Calculated properties

We ran rev-vdW-DF2 with spin-orbit coupling on a bilayer of MoSiGeN4 (N-Ge-N-Mo-N-Si-N from the bottom) on WSi2N4 in AbBcBbA CbBaBbC stacking (sites lettered from the bottom, anions in capitals, strained to a common lattice) (remark: not checked against measurements) and found that its vacuum-aligned VBM at Γ (upper-side vacuum) is -4.746 eV, its proportion of the valence-band-edge state localised in layer 1 from the bottom is 99 %, its proportion of the valence-band-edge state localised in layer 2 from the bottom is 1 %, its E_CBM(K) − E_vac (top side) is -3.957 eV, its proportion of the conduction-band-edge state localised in layer 1 from the bottom is 0.00 % and its proportion of the conduction-band-edge state localised in layer 2 from the bottom is 100 %. When an O atom (of a hydroxyl; neighbours Zn at 1.99 Å (which has 5 O), In at 2.12 Å (5 O); H at 0.984 Å; 0.98 Å from the defect) at interstitial H (charge -1; as a hydroxyl; nearest metals Zn at 2.4 Å, Ga at 2.6 Å, In at 2.7 Å, In at 2.8 Å and Ga at 3.0 Å) in a-InGaZnO (In:Ga:Zn = 2:3:1) is calculated with LAK on r2SCAN geometries (remark: such values missed their lab check; a learned potential made the glass; it may ionize in a larger cell; metals trap two of the electrons, and in HSE06 such forms are almost never as stable as charge +1), the oxygen-17 quadrupolar coupling C_Q is -5.31 MHz and the asymmetry parameter of the nuclear quadrupole interaction is 0.45. We ran HSE06 on aluminum at the hafnium position complexed with tantalum at the hafnium position (AlHf–TaHf) in baddeleyite-type hafnium(IV) oxide (charge +1, spin 1/2, about C1 symmetry, nucleus: Hf with 7 O at 2.03 to 2.28 Å, 2.28 Å from the atom with the most spin) (remark: a lower, rearranged state exists) and found that its ∫(ρ↑ − ρ↓) dV over the atom's Voronoi cell is -0.011 electrons, its integrated p spin density inside the atomic PAW sphere is -0.001 electrons and its atomic d spin population ρ_d (PAW sphere) is -0.010 electrons. When the aqueous reaction HF + Al(NH2)2(NH3)(NHAl(NH2)2(NH3)) → AlF(NH2)2(NH3) + Al(NH2)3(NH3) (undissociated molecules at 1 mol/L in pure water, no explicit solvent) is calculated with ωB97M-V/C-PCM//B3LYP-D4 (remark: checked against only a few measurements), the ΔG of reaction (25 °C) is -116.4 kJ/mol. When Hf-O bond cleavage in the Hf(OH)3-OY(OH)2(H2O) cluster model of doped or mixed HfO2 by HF in aqueous solution (3 further explicit waters, etchant at 1 mol/L, a path on which the metal first binds the new group) is calculated with ωB97M-V/SMD//B3LYP-D4 (remark: this method missed its lab check; a structure keeps a stray imaginary mode; the metal has fewer neighbors than in many solids, so may react far more easily than its film; the metal may hold too few waters; ωB97M-V's barriers on metals are below measured ones; forms with a further bridge, which can be much lower, were left out), the gas-phase electronic energy term in the Gibbs free energy barrier ΔG‡ at 25 °C is 43.3 kJ/mol, the continuum solvation component of the Gibbs free energy barrier at 25 °C is 30.6 kJ/mol, the zero-point vibrational energy (ZPVE) contribution to the Gibbs energy of activation at 25 °C is -14.6 kJ/mol, the thermal enthalpy contribution to the Gibbs free energy of activation at 25 °C is 0.9 kJ/mol and the entropic component of the activation free energy (−TΔS, 25 °C) is -3.1 kJ/mol. When the rearranged defect that replaces one Al with C in PtAl2 (platinum dialuminide) (Fm-3m) is calculated with r²SCAN, the Δr(C, nearest ideal Pt site) is 0.75 Å. When the reaction N2* → 2 N* on Mo/Si-terminated tetragonal MoSi2(110) is calculated with rev-vdW-DF2, the stretched N–N distance of the dissociating bond in the transition state is 1.88 Å, the abs(ν_imag) at the TS, rigid slab is 503 cm^-1, the Q_ads^TS (Bader, net) is -2.52 e and the zero-point energy contribution to the forward activation barrier is -0.06 eV. When CH3N(CH2)CH2* dissociating to CH3NCH2* + CH2* on Al/Cu-terminated θ-CuAl2 (101) is calculated with r2SCAN+rVV10//rev-vdW-DF2 (remark: the same calculation in rev-vdW-DF2 missed its lab check), the forward barrier E_a,fwd, referenced to the adsorbed reactant is 1.05 eV. We ran HSE06 on O interstitial near the amorphous Al2O3/amorphous In3GaZn2O8 interface (0.3 Å into the amorphous Al2O3 from interface 1, bonded to 3 Al at charge 0, bonded to 3 Al + 1 In at charge -2) (remark: one site in one model; one charge is only metastable; the defect moves or rebonds away from this site; its depth differs with its charge; this method missed its lab check; includes rebonding) and found that its ΔQ (0/-1) is 14.7 amu^½ Å. When the etch step (*Ge)2(*GeH)Ge(OH) + HCl(g) → (*Ge)(*GeH)GeCl(OH) + *GeH (HCl breaking the Ge-Ge back bond) on germanium (100)-(2×1) surface whose dimers each carry one OH and one H, with OH always on the same side of the row (at the Ge that starts bonded to O at 1.80, Ge at 2.44, Ge at 2.45 and Ge at 2.52 Å, whose 2.45 Å bond breaks, 1.28 nm² cell) is calculated with r2SCAN+rVV10, the shift in the cell's outward dipole moment in the adsorbed-product state, referenced to the surface before the step is -0.10 e Å. We ran HSE06 on hafnium at the aluminum position complexed with zirconium at the aluminum position (HfAl–ZrAl) in wurtzite aluminium nitride (P63mc) (in its lowest form at each charge) (remark: not checked against measurements) and found that its shift of the defect formation energy on -1.5% hydrostatic volume change, q = +1, Fermi level pinned at the valence band maximum is 358 meV, its shift of the defect formation energy on +1.5% hydrostatic volume change, q = +1, Fermi level pinned at the valence band maximum is -345 meV, its change in defect formation energy at -2% biaxial strain in the (001) plane for charge state +1, with the Fermi level at the VBM is 594 meV, its change in defect formation energy at +2% biaxial strain in the (001) plane for charge state +1, with the Fermi level at the VBM is -646 meV, its change in defect formation energy at -1% strain under uniaxial stress along [100] for charge state +1, most favorable orientation, Fermi level at the VBM is 79 meV and its change in defect formation energy at +1% strain under uniaxial stress along [100] for charge state +1, most favorable orientation, Fermi level at the VBM is -127 meV. We ran HSE06 on substitutional Si on an Hf site near the amorphous HfO2/amorphous SiO2 interface (0.3 Å into the amorphous HfO2 from interface 2, at a site bonded to 7 O) (remark: one site in one model) and found that its total spin magnetization in charge state +2 is 0.00 μB, its d_min of the Si atom (bond to O, q = +2) is 1.578 Å and its intrinsic atomic orbital (IAO) partial charge of Si in charge state +2 is 1.80 e.